Calculated properties

At the PBEsol on rescaled r2SCAN geometries level, the V_Ru–O complex in ruthenium monosilicide (RuSi) (Pm-3m, No. 221) (O neighboring 2 Si and 1 Ru, vacancy creation included, reference states: O2(g) for added O, elemental ruthenium for removed Ru) (remark: not checked against measurements) shows an E_sol (no ZPE) of 1.10 eV and a solution energy with zero-point vibrational energy (ZPVE) evaluated at the r2SCAN level of 1.13 eV.
At the DFT-r2SCAN level, interstitial H in TiAlN2 (I41/amd) (most stable site, H next to 2 Ti and 4 N and 2 Al, H taken from H2 gas) (remark: not checked against measurements) shows an E_sol (no ZPE) of 2.55 eV and a ZPE-corrected solution energy of 2.70 eV.
At the DFT-r2SCAN level, a substitutional niobium impurity at the silicon site in titanium disilicide (TiSi2) (Fddd, No. 70) (remark: not checked against measurements) shows a heat of solution of niobium (references: bulk Nb and bulk Si) of 1.43 eV.
According to RPBE on r2SCAN geometries, copper interstitial in amorphous TiN (optimized from starting points in the largest free-volume pockets, avg. over sites) (remark: not checked against measurements; a learned potential made the glass; the glass settled further at some sites) has a formation energy with μ_Cu = E(bulk Cu) of 1.36 eV.
At the r2SCAN+rVV10 on rescaled r2SCAN geometries level, interstitial C in CoAl (Pm-3m) (most stable site, C next to 2 Co and 4 Al, C taken from diamond) (remark: not checked against measurements; run without spin, though r2SCAN would give the crystal moments) shows an E_sol (no ZPE) of 3.81 eV.
According to HSE06 on r2SCAN geometries, an interstitial Ru atom in organosilicate glass (SiCOH) with 25% CH2 bridges (+2 charge state, Fermi level at the middle of the gap, averaged over supercells using the most stable site in each) (remark: not checked against measurements; the glass is a bond-switching model) has a solution energy relative to an isolated Ru atom of 1.34 eV.
According to RPBE on rescaled r2SCAN geometries, hydrogen in an interstitial position in molybdenum phosphide (MoP) (P-6m2, No. 187) (ground-state configuration, H adjacent to 3 Mo, H2 gas as the H reservoir) (remark: not checked against measurements) has an E_sol (no ZPE) of 0.67 eV and a solution energy with zero-point vibrational energy (ZPVE) evaluated at the r2SCAN level of 0.75 eV.
According to optB86b-vdW on r2SCAN geometries, a substitutional manganese impurity at the scandium site in scandium trialuminide (Al3Sc) (Pm-3m, No. 221) (chemical-potential range limited by precipitation of the pure elements or by vacancies forming spontaneously, without other compounds as competing phases) (remark: not checked against measurements) has a solution energy of Mn under Al-rich conditions, relative to bulk Mn of 0.17 eV and a solution energy of Mn under Sc-rich conditions, relative to bulk Mn of 2.09 eV.
At the r2SCAN+rVV10 on rescaled r2SCAN geometries level, N bound to a monovacancy in molybdenum (Mo) (Im-3m, No. 229) (N coordinated by 5 Mo, vacancy formation energy included, N referenced to gas-phase N2) (remark: not checked against measurements) shows an E_sol (no ZPE) of 1.64 eV and a solution energy with zero-point vibrational energy (ZPVE) evaluated at the r2SCAN level of 1.66 eV.
According to HSE06 on r2SCAN geometries, an extra Ru atom in borophosphosilicate glass with three B and two P to 14 Si (charge 0, mean over cells' lowest sites) (remark: not checked against measurements; the glass is a bond-switching model) has a solution energy relative to an isolated Ru atom of -1.52 eV.
According to RPBE on r2SCAN geometries, silicon interstitial in amorphous Ta50Si20N30 (optimized from starting points in the largest free-volume pockets, avg. over sites) (remark: not checked against measurements; a learned potential made the glass; the glass settled further at some sites) has a formation energy with μ_Si = E(bulk Si) of 0.62 eV.
At the PBEsol on r2SCAN geometries level, a substitutional manganese impurity at the hafnium site in hafnium mononitride (HfN) (Fm-3m, No. 225) (chemical-potential range limited by precipitation of the pure elements or by vacancies forming spontaneously, without other compounds as competing phases) (remark: not checked against measurements) shows a solution energy of Mn under Hf-rich conditions, relative to bulk Mn of 2.79 eV and a solution energy of Mn under N-rich conditions, relative to bulk Mn of 0.89 eV.
According to DFT-r2SCAN, a substitutional lithium impurity at the silicon site in pentatitanium trisilicide (Ti5Si3) (P63/mcm, No. 193) (remark: not checked against measurements) has a heat of solution of lithium (references: bulk Li and bulk Si) of 3.60 eV.
According to optB86b-vdW on r2SCAN geometries, Mn on Cu's site in CuAl2 (I4/mcm) (remark: not checked against measurements) has a heat of solution of manganese (references: bulk Mn and bulk Cu) of 0.33 eV.
According to PBEsol on r2SCAN geometries, a single Ir impurity atom in fluorosilicate glass (FSG) (SiOF) with 7% F (charge state 0, ground-state site in each structural model, averaged over models) (remark: not checked against measurements; the glass is a bond-switching model) has a formation energy with μ_Ir = E(bulk Ir) of 5.43 eV and a solution energy relative to an isolated Ir atom of -2.95 eV.
At the DFT-r2SCAN level, oxygen in an interstitial position in hafnium (Hf) (P63/mmc, No. 194) (ground-state configuration, O adjacent to 6 Hf, O2 gas as the O reservoir) (remark: this method missed its lab check on heats of solution) shows an E_sol (no ZPE) of -6.00 eV and a ZPE-corrected solution energy of -5.97 eV.
At the optB86b-vdW on r2SCAN geometries level, a substitutional manganese impurity at the carbon site in tungsten carbide (WC) (P-6m2, No. 187) (chemical-potential range limited by precipitation of the pure elements or by vacancies forming spontaneously, without other compounds as competing phases) (remark: not checked against measurements) shows a solution energy of Mn under W-rich conditions, relative to bulk Mn of 4.71 eV and a solution energy of Mn under C-rich conditions, relative to bulk Mn of 5.20 eV.
According to PBE0-D3(BJ) on r2SCAN+rVV10 geometries, one Xe atom in porous organosilicate glass (SiCOH) with two methyl groups to three Si (modelled as Si27C18O45H54) (at one cell's lowest site, centred 2.48 Å from the nearest atom of the undisturbed glass, closest contact Xe to H 3.18 Å) (remark: not checked against measurements; the glass is a bond-switching model) has a gas insertion energy E_ins (w.r.t. the free gas, negative for binding) of -0.31 eV.
According to RPBE on rescaled r2SCAN geometries, chlorine in an interstitial position in purple gold (AuAl2) (Fm-3m, No. 225) (preferred site, Cl from HCl with H2 evolution) (remark: not checked against measurements) has an E_sol (no ZPE) of 3.42 eV and a solution energy with zero-point vibrational energy (ZPVE) evaluated at the r2SCAN level of 3.40 eV.
According to r2SCAN+rVV10 on rescaled r2SCAN geometries, the V_Si–C complex in cobalt monosilicide (CoSi) (P213, No. 198) (7 Co around C, vacancy creation plus C insertion, diamond and elemental Si reservoirs) (remark: not checked against measurements) has an E_sol (no ZPE) of 4.11 eV.
According to DFT-r2SCAN, copper in an interstitial position in tantalum metal (Ta) (P42/mnm, No. 136) (remark: not checked against measurements) has a heat of solution of Cu from bulk copper of 2.45 eV.
According to PBEsol on r2SCAN geometries, an extra Sb atom in amorphous Ta36Si14N50 (relaxed from the largest voids, mean over sites) (remark: not checked against measurements; a learned potential made the glass; the glass settled further at some sites) has a formation energy with μ_Sb = E(bulk Sb) of 1.58 eV.
At the DFT-r2SCAN level, Ga on Al's site in NiAl (Pm-3m) (rich limits set by the pure elements or spontaneous vacancies, ignoring other compounds) (remark: not checked against measurements) shows a solution energy of Ga under Ni-rich conditions, relative to bulk Ga of -0.73 eV and a solution energy of Ga under Al-rich conditions, relative to bulk Ga of 0.32 eV.
At the r2SCAN+rVV10 on r2SCAN geometries level, an extra Cs atom in hydrogenated amorphous silicon nitride (SiN:H) with 20% H (charge +1, Fermi level at mid-gap, mean over cells' lowest sites) (remark: not checked against measurements; the glass is a bond-switching model; the glass settled further in some cells; the guest binds to a flaw of the glass in some cells) shows a formation energy with μ_Cs = E(bulk Cs) of -1.16 eV and a solution energy relative to an isolated Cs atom of -1.93 eV.
At the optB86b-vdW on r2SCAN geometries level, a substitutional molybdenum impurity at the titanium site in Al1 C1 Ti2 (P63/mmc, No. 194) (remark: not checked against measurements) shows a heat of solution of molybdenum (references: bulk Mo and bulk Ti) of 0.62 eV.
According to DFT-r2SCAN, an extra Cu atom in phosphosilicate glass with one P to eight Si (-1 charge state, Fermi level at the middle of the gap, averaged over supercells using the most stable site in each) (remark: not checked against measurements; the glass is a bond-switching model) has a formation energy with μ_Cu = E(bulk Cu) of 2.75 eV and a solution energy relative to an isolated Cu atom of -1.14 eV.
According to DFT-r2SCAN, calcium interstitial in amorphous InGaZnO4 (+2 charge state, Fermi level at the middle of the gap, averaged over supercells using the most stable site in each) (remark: not checked against measurements; a learned potential made the glass) has a formation energy with μ_Ca = E(bulk Ca) of -6.05 eV and a solution energy relative to an isolated Ca atom of -8.15 eV.
According to RPBE on rescaled r2SCAN geometries, interstitial C in RuAl (Pm-3m) (most stable site, C next to 2 Al and 4 Ru, C taken from diamond) (remark: not checked against measurements) has an E_sol (no ZPE) of 1.18 eV.
According to DFT-r2SCAN, N bound to a monovacancy in zirconium (Zr) (P63/mmc, No. 194) (N coordinated by 5 Zr, vacancy formation energy included, N referenced to gas-phase N2) (remark: not checked against measurements; a site further from the vacancy may bind it more) has an E_sol (no ZPE) of -1.33 eV and a ZPE-corrected solution energy of -1.32 eV.
According to PBEsol on rescaled r2SCAN geometries, C trapped at a vacancy in Pd (Fm-3m) (C next to 5 Pd, including the vacancy's formation, C taken from CH4 with release of H2) (remark: not checked against measurements; run without spin, though r2SCAN would give the crystal moments; a site further from the vacancy may bind it more) has an E_sol (no ZPE) of 3.07 eV and a solution energy with zero-point vibrational energy (ZPVE) evaluated at the r2SCAN level of 2.52 eV.
According to RPBE on r2SCAN geometries, a substitutional gallium impurity at the silicon site in nickel monosilicide (NiSi) (Pnma, No. 62) (chemical-potential range limited by precipitation of the pure elements or by vacancies forming spontaneously, without other compounds as competing phases) (remark: not checked against measurements) has a solution energy of Ga under Ni-rich conditions, relative to bulk Ga of -0.74 eV and a solution energy of Ga under Si-rich conditions, relative to bulk Ga of 0.18 eV.
According to DFT-r2SCAN, titanium in an interstitial position in tantalum mononitride (TaN) (P-6m2, No. 187) (remark: not checked against measurements) has a heat of solution of Ti from bulk titanium of 11.06 eV.